near-interfacial V_O in an amorphous HfO2/In2O3 bilayer, both layers amorphous, d = 3.7 Å from interface 1 into a-In2O3, local coordination 3 × In / TASK (remark: one site in one model; the glass itself may hold the carrier; a lower structure may be missing; the same calculation in HSE06 missed its lab check) / E(+2/0) − EV, with EV of amorphous In2O3 1.33 eV